Al4C4Zr in P-3m1, trigonal / BLYP / DOS within ~0.4 eV of EF 0.119 states/eV per atom
Cu5In3O4 in Cm, monoclinic, at 2.5 GPa / PBE (remark: doubtful) / DOS within ~0.4 eV of EF 0.206 states/eV per atom